Calculated properties

[SOGGA] V₂H in C222: density of states within about 0.2 eV of the Fermi level = 0.651 states/eV per atom, mean Fermi velocity = 3.549 10⁵ m/s, shear modulus (Hill average) = 42.83 GPa, Young's modulus (Hill average) = 120.1 GPa, Drude plasma energy (mean over directions) = 5.360 eV, resistivity times mean free path, ρλ (mean over directions) = 7.388 10⁻¹⁶ Ω m²
[rMS-RPBEl] HfSb₂ in P4/nmm: density of states within about 0.2 eV of the Fermi level = 0.372 states/eV per atom